First-principles data

cubic diamond (C), Mo<sub>C</sub> center, charge +1, spin 1/2, about C2v symmetry, nucleus: C with 4 C at 1.52 to 1.55 Å, 3.97 Å from the atom with the most spin, mean of 4 alike
functional: HSE06
A(¹³C) principal value (smallest in magnitude): 1.01 MHz
middle principal component of the carbon-13 HFC tensor (ordered by magnitude): 1.08 MHz
principal ¹³C hyperfine coupling constant of largest magnitude: 2.52 MHz
core polarisation term of the ¹³C isotropic HFCC: -0.18 MHz

4H-SiC, chlorine on the carbon site next to vanadium on the silicon site, 4H polytype, charge +3, spin 1/2, on the quasi-cubic site of C and the quasi-cubic site of Si, about Cs symmetry, nucleus: C with 4 Si at 1.85 to 1.89 Å, 3.96 Å from the atom with the most spin, mean of 2 alike
functional: HSE06
A(¹³C) principal value (smallest in magnitude): 5.98 MHz
middle principal component of the carbon-13 HFC tensor (ordered by magnitude): 6.13 MHz
principal ¹³C hyperfine coupling constant of largest magnitude: 9.28 MHz
core polarisation term of the ¹³C isotropic HFCC: -0.78 MHz

zinc-blende BN, nearest-neighbor C<sub>N</sub>–Vac<sub>B</sub> pair, charge 0, spin 1, about C3v symmetry, nucleus: C with 3 B at 1.56 Å, part of the defect, 2.78 Å from the atom with the most spin
functional: HSE06
A(¹³C) principal value (smallest in magnitude): 2.74 MHz
middle principal component of the carbon-13 HFC tensor (ordered by magnitude): 2.74 MHz
principal ¹³C hyperfine coupling constant of largest magnitude: -9.78 MHz
core polarisation term of the ¹³C isotropic HFCC: 3.41 MHz

wurtzite AlN, nearest-neighbor C<sub>N</sub>–Zr<sub>Al</sub> pair, charge -1, spin 1/2, about Cs symmetry, nucleus: C with 3 Al at 1.89 to 1.91 Å and 1 Zr at 2.14 Å, part of the defect, 2.14 Å from the atom with the most spin
functional: HSE06
remark: rough, as it's sensitive to the k-mesh
A(¹³C) principal value (smallest in magnitude): -4.75 MHz
middle principal component of the carbon-13 HFC tensor (ordered by magnitude): -8.71 MHz
principal ¹³C hyperfine coupling constant of largest magnitude: -10.5 MHz
core polarisation term of the ¹³C isotropic HFCC: -0.20 MHz